Calculated properties

formula  symmetry  system  method  result
cubic Ag₃Pt  No. 221  -  LAK  volume 18.3 Å³ per atom
Mo2S3Se  P3m1  +1% uniaxial strain along [11-20]  PET-MAD-S 1.6+D3(BJ) (machine-learned potential)  volume 18.5 Å³ per atom
GaS  -  nanosheet  r2SCAN+SOC  mean in-plane Young's modulus of the sheet 89.32 N/m
orthorhombic Ba₃HfZr₂O₉  No. 65  under +3.6% shear between [100] and [001]  DFT-PBEsol  calculated smallest direct gap 3.274 eV